InGaSe₂ in P6₃mc, hexagonal
functional: HSE06@PBE
theoretical smallest valence-to-conduction band gap at the same k-point: 1.060 eV

SnCuO2 in P4mm, sheet, 2 layers
functional: LDA
remark: doubtful
density of electronic states g(E) within roughly 0.2 eV on either side of the Fermi level: 0.364 states/eV per atom

AlInO₃ in R3c, rhombohedral, W substituting for In (W_In), site fraction 1/8
functional: PBEsol
remark: doubtful
highest spin magnetic moment among all atomic sites: 1.258 Bohr magnetons

CsSbF6 in R-3, (11-20) surface, 8.2 Å film
functional: HSE06@PBE
theoretical smallest valence-to-conduction band gap at the same k-point: 7.554 eV

LiAl₅O₈ in Pmna, orthorhombic
functional: RPBE
remark: doubtful: it includes the strain energy of another functional's geometry
formation energy: -2.74 eV atom⁻¹

Cu₂NCl in C2, monoclinic, (100)-oriented surface, 4.7 Å thick layer
functional: PBEsol
mean distance to the closest neighbouring atom: 1.955 Å
film thickness measured between the outermost atomic centers: 4.546 Å
shortest nearest-neighbor distance: 1.846 Å

Mg₃Zn₅O₈ in P3m1, trigonal, neutral Mg vacancy (V_Mg) (site 3 of 3), 48 atoms per supercell, pure elements as reference
functional: MACE-MPA-0 (machine-learned potential)
defect formation energy: 6.89 eV

InGa5P3SbAs2 in Pm
functional: MS2
mh* (harmonic average over directions): 0.167 m_0

LuFe2 in Fd-3m, Ta substituting for Lu, 12.5% Ta
functional: LAK
density of electronic states g(E) within roughly 0.4 eV on either side of the Fermi level: 0.650 states/eV per atom
spin polarisation near the Fermi level: -49.50 %
total spin magnetic moment of the cell: 28.98 Bohr magnetons
highest spin magnetic moment among all atomic sites: 2.705 Bohr magnetons

HfZr₂CN₂ in I4mm, tetragonal, (110)-oriented surface, 6.9 Å thick layer
functional: PBE
mean distance to the closest neighbouring atom: 2.233 Å
film thickness measured between the outermost atomic centers: 4.801 Å
shortest nearest-neighbor distance: 2.153 Å

GaAl in Aem2, orthorhombic, (100)-oriented surface, 13.7 Å thick layer
functional: PBEsol
remark: doubtful
density of electronic states g(E) within roughly 0.2 eV on either side of the Fermi level: 0.244 states/eV per atom

MgCuAl₂ in Cmcm, orthorhombic, (001)-oriented surface, 3.5 Å thick layer
functional: PET-OMat-S (machine-learned potential)
γ_surf: 1.44 J/m²

Ca₃ZnF₈ in Pm3̄m, cubic
functional: r²SCAN
remark: doubtful: the cell and its end members may not have kept one structure
ΔH_mix relative to CaF₂ (Fm3̄m) and ZnF₂ (Fm3̄m): 29.45 meV atom⁻¹

HfZrCN in P3m1, (11-20) surface, 6.4 Å film
functional: PBEsol
γ_surf: 3.05 J/m²

In₄Al₃GaS₂Se₆ in P3m1, trigonal
functional: PBE+D3(BJ)
remark: doubtful: the cell and its end members may not have kept one structure
ΔH_mix relative to In₂Ga₂SSe₃ (P3m1) and In₂Al₂SSe₃ (P3m1): -4.609 meV atom⁻¹

TaNbN in P4/nmm, S substituting for N, 1 in 8
functional: PBE
remark: doubtful: it includes the strain energy of another functional's geometry
energy of substitution: 2.16 eV

ReAg₂Cl₆ in R3̄, rhombohedral, neutral Ag vacancy (V_Ag), 36 atoms per supercell, pure elements as reference
functional: r2SCAN+rVV10
remark: doubtful: it includes the strain energy of another functional's geometry
defect formation energy: 0.93 eV

SiGe in R3m, rhombohedral, (112̄0)-oriented surface, 9.9 Å layer with hydrogen surface passivation
functional: HSE06@PBE
theoretical smallest valence-to-conduction band gap at the same k-point: 1.583 eV

PtNi₃Si₄ in R3, rhombohedral, Al substituting for Si (Al_Si) (next to 6 Ni, 1 Pt and 6 Si), doped with 6.25% aluminum
functional: PBE
cell length a: 6.544 Å
c-axis lattice parameter: 8.046 Å
avg. dopant–NN distance (13 neighbors): 2.688 Å
atomic volume change ΔΩ/Ω0: 0.054 %

BiSbTe₃ in R3m, rhombohedral, isolated sheet, 2-layer slab
functional: HSEsol
theoretical smallest valence-to-conduction band gap at the same k-point: 0.809 eV

breithauptite (NiSb) in P63/mmc, (10-10) surface, 3.4 Å film
functional: PBE
density of electronic states g(E) within roughly 0.2 eV on either side of the Fermi level: 1.169 states/eV per atom

PdNiSi2 in Pmn21, (100) surface, 3.4 Å film
functional: PBE
γ_surf: 1.37 J/m²

PtCoNi₆ in P4/mmm, tetragonal
functional: PBE
density of electronic states g(E) within roughly 0.4 eV on either side of the Fermi level: 1.435 states/eV per atom
spin polarisation near the Fermi level: -63.39 %
highest spin magnetic moment among all atomic sites: 1.875 Bohr magnetons

Sn₂Ge₂TeSe₃ in Pm, monoclinic
functional: rev-vdW-DF2
mh* (harmonic average over directions): 0.317 m_0
ΔH_mix relative to SnGeSe₂ (Pmn21) and SnGeTe₂ (Pmn21): -0.228 meV atom⁻¹